Simulation summary

Compound & Case & Theory & Remark & Result \\
\hline
substitutional N on the O site in amorphous In-Ga-O (In:Ga = 1:5) & on a threefold O site with Ga neighbors at 1.84, 1.91 and 1.95 Å in the pristine host, Fermi energy at the conduction band edge, with respect to ½N2 and ½O2 & DD-PBE0 & a learned potential made the glass; not checked against measurements, and a related check on crystals missed; one site in one model & formation energy of the defect in the +1 charge state 6.32 eV; formation energy of the defect in the -1 charge state 2.75 eV \\
one Cl atom replacing one O atom in a-InGaZnO4 & O site with Ga–O = 1.83 Å and Zn–O = 1.93, 1.96 Å before defect formation, E_F = E_CBM, chemical potentials from ½Cl2 and ½O2 & HSE06 hybrid DFT & a learned potential made the glass; not checked against measurements; one site in one model; includes a lasting rearrangement of the glass & formation energy of the defect in the +1 charge state 0.21 eV \\
interstitially incorporated H close to where the SiO2 film meets the 4H-SiC(1-100) substrate & 1.8 Å into amorphous SiO2 from interface 2, bonded to 1 O at charge +1 and to 1 O at charge -1, E_F at the VBM of 4H-SiC, relative to H2 molecules & HSE06 hybrid DFT & one site in one model; not checked against measurements & formation energy, charge state +1 -0.95 eV \\
Si-terminated IrSi(011) (axes b < a < c) with 8.9 I per nm² preadsorbed plus adsorbed atomic H & 1.57 nm² surface supercell & RPBE//rev-vdW-DF2 & the same calculation in rev-vdW-DF2 missed its lab check on clean surfaces & formation energy relative to H2(g) -0.27 eV; coverage-induced change in adsorption energy from the clean surface (positive if weaker) -0.04 eV \\
zinc substituting for hafnium near the interface of amorphous HfO2 on amorphous InGaZn4O7 & 2.5 Å into amorphous HfO2 from interface 1, site bonded to 7 O, E_F at the VBM of amorphous InGaZn4O7, vs hcp Zn and hcp Hf & HISS & one site in one model; a hybrid's energy for a metal is a doubtful reference; not checked against measurements & formation energy, charge state +1 7.96 eV; formation energy, charge state 0 9.75 eV; formation energy, charge state -1 12.06 eV; formation energy, charge state -2 14.23 eV \\
Ti(CH3NCH2)(N(CH3)2)Cl2 adsorbed on Si-terminated C49-TiSi2(021) (axes a < c < b) & - & RPBE//rev-vdW-DF2 & the same calculation in rev-vdW-DF2 missed its lab check & formation energy relative to Ti(s), CH4(g), NH3(g), HCl(g) and H2(g) 1.77 eV \\
O vacancy near the interface of orthorhombic Hf0.5Zr0.5O2(100) on amorphous Al2O3 & 2.1 Å into the orthorhombic Hf0.5Zr0.5O2 from interface 1, at a site bonded to 2 Hf + 1 Zr, Fermi level at the VBM of orthorhombic Hf0.5Zr0.5O2, against O2 molecules & HSE06 hybrid DFT & one site in one model; not checked against measurements & formation energy, charge state +2 -2.32 eV; formation energy, charge state +1 1.79 eV; formation energy, charge state 0 6.22 eV; formation energy, charge state -1 11.74 eV; formation energy, charge state -2 16.88 eV \\
V_As near the Al2O3/In0.5Ga0.5As(110) interface & 3.1 Å into the In0.5Ga0.5As from interface 1, the upper (110) face of In0.5Ga0.5As against Al2O3, at a site bonded to 2 Ga + 2 In, Fermi level at the VBM of In0.5Ga0.5As, against grey As & HSE06 hybrid DFT & one site in one model; not checked against measurements & formation energy, charge state +3 1.66 eV; formation energy, charge state +2 1.67 eV \\
silicon vacancy (V_Si) in the vicinity of the Si(001)-HfSiO4 interface & 4.6 Å into the Si from interface 1, upper (001) face of Si against HfSiO4, site bonded to 4 Si, E_F at the Si VBM, vs. Si & HSE06 hybrid DFT & one site in one model; a nearby site is lower; a lower state of another sort isn't counted; not converged with the cell's size; not checked against measurements & formation energy, charge state +1 3.26 eV; formation energy, charge state -1 4.06 eV \\
N on O's site in amorphous In-Ga-Zn oxide (In:Ga:Zn = 1:4:1) & at an O site originally bonded to Ga at 1.85 Å, Ga at 1.91 Å, Ga at 2.01 Å, Fermi level at the conduction band minimum, against ½N2 and ½O2 & DD-PBE0 & a learned potential made the glass; not checked against measurements, and a related check on crystals missed; one site in one model; includes a lasting rearrangement of the glass & formation energy of the defect in the -1 charge state 2.72 eV \\
SiI on Si-precovered (7.9 nm⁻²), Si-terminated TaSi2(10-12) & 1.53 nm² surface supercell & RPBE//rev-vdW-DF2 & the same calculation in rev-vdW-DF2 missed its lab check on clean surfaces; the surface itself rearranges & reaction energy to form it from the gases SiH4, HI and H2 -0.84 eV; coverage-induced change in adsorption energy from the clean surface (positive if weaker) 0.27 eV \\
Rh(100) with adsorbed CH3CHCHCH2 & - & RPBE//rev-vdW-DF2 & the same calculation in rev-vdW-DF2 missed its lab check & ΔE_form (ref. CH4(g) and H2(g)) 3.54 eV \\
atomically adsorbed hydrogen on Cl-covered CoSi2(111) (Si-terminated, initial Cl coverage 9.0 per nm²) & 1.12 nm² surface supercell & rev-vdW-DF2 & this method missed its lab check on clean surfaces; the surface itself rearranges; may include a further rebuilding of the surface & formation energy relative to H2(g) -0.19 eV; coverage-induced change in adsorption energy from the clean surface (positive if weaker) 0.16 eV \\
interstitial hydrogen near the interface between amorphous HfO2 and monolayer WS2 & 6.0 Å into the amorphous HfO2 from interface 1, bonded to 1 O at charge +1, bonded to 2 Hf at charge -1, Fermi level at the VBM of monolayer WS2, against H2 molecules & r2SCAN+rVV10 & one site in one model; not checked against measurements & formation energy, charge state 0 2.10 eV; formation energy, charge state -1 3.10 eV \\
O_i near the a-HfO2/a-InGaZnO4 interface & 3.2 Å into the amorphous HfO2 from interface 2, bonded to 1 Hf + 1 O at charge +2, bonded to 1 Ga + 2 In + 1 Zn at charge -2, Fermi level at the VBM of amorphous InGaZnO4, against O2 molecules & HISS & one site in one model; the defect moves or rebonds away from this site; not checked against measurements & formation energy, charge state 0 0.71 eV \\
Al(N(CH3)2)Cp adsorbed on Al/Cu-terminated η2-CuAl(001) (axes b < c < a) & - & RPBE//rev-vdW-DF2 & the same calculation in rev-vdW-DF2 missed its lab check & E_form using solid Al and CH4, NH3 and H2 gases as references 8.01 eV \\